Task: estimate the DFT (r2SCAN) result for U₃Fe₂C₅ (I4/mmm, No. 139).
Answer: modulus of the Fe atomic spin moment with SO coupling 2.56 μ_B and spin contribution to the total magnetic moment with SOC 1.85 μB per formula unit

Task: estimate the DFT (r2SCAN) result for YNi₅P₂ (Immm, No. 71).
Answer: spectral extent of optical hyperbolicity 0.00 eV and mean imaginary dielectric constant ε₂ due to interband transitions at wavelengths of 800 to 2500 nm 35

Task: estimate the DFT (r2SCAN) result for CaAuScSe₃ (P2₁/m, No. 11).
Answer: atomic volume 22.8 Å^3/atom

Task: estimate the DFT (r2SCAN) result for Pt₉ZnSn₂ (P4/mmm, No. 123).
Answer: D(E_F) with spin-orbit interaction 0.44 per eV per atom

Q: What does DFT (r2SCAN) give for Ca₃HfZr₂N₆ (C2/m, No. 12)?
A: The hole effective mass at 19° from [10−1] is 0.97 m0 and the hole effective mass perpendicular to that direction is 0.42 m0.

Task: estimate the DFT (r2SCAN) result for La₄RuAl (C2/c, No. 15).
Answer: lanthanum 5d occupation number per atom 2.2, DOS-weighted average of E − E_F over occupied La 5d states -1.50 eV, lanthanum 4f occupation number per atom 0.2, DOS-weighted average of E − E_F over occupied La 4f states -1.34 eV, ruthenium 4d occupation number per atom 7.3 and DOS-weighted average of E − E_F over occupied Ru 4d states -2.21 eV

Task: estimate the r2SCAN+U result for Ac4NiAl3O12 (I4/mmm).
Answer: Al–O nearest-neighbor distance 1.85 Å, Ni–O nearest-neighbor distance 1.92 Å and Ac–O nearest-neighbor distance 2.72 Å

Q: What does r2SCAN shifted to the HSE06 gap give for La₅Os₂O₁₂ (C2/m, No. 12)?
A: The calculated E_onset − E_g is 0.43 eV, the direct optical absorption onset E_onset at 10 μm⁻¹ is 1.73 eV, the direct optical absorption coefficient α at λ = 589 nm is 0.62 per μm and the ideal solar conversion efficiency of a 0.5 micron thick PV cell without phonon-assisted absorption is 18.0 %.

Q: What does r2SCAN+rVV10 give for K₂Na(CO₃)(HCO₃)·2H₂O (Pnma, No. 62)?
A: The VB1–VB2 splitting is 0.00 eV.

Q: What does DFT (r2SCAN) give for Ti₂NiIrCu₂Al₂ (P-4m2, No. 115)?
A: The ΔE_f is -0.60 eV atom⁻¹.

Q: What does r2SCAN+U give for bismuth ferrite (R3m, No. 160)?
A: The electric field gradient V_zz at Bi is -64.2 ×10²¹ V/m², the electric field gradient asymmetry η at the bismuth nucleus is 0.00, the magnitude of e²qQ/h at the Bi site is 655 MHz, the highest pure quadrupole resonance frequency of bismuth is 109 MHz, the electric field gradient V_zz at Fe is 2.79 ×10²¹ V/m² and the electric field gradient asymmetry η at the iron nucleus is 0.00.

Task: estimate the r2SCAN+rVV10 result for Rb₂Ni₂UTe₄ (P-1, No. 2).
Answer: max. atomic-sphere spin moment m_s 2.28 μ_B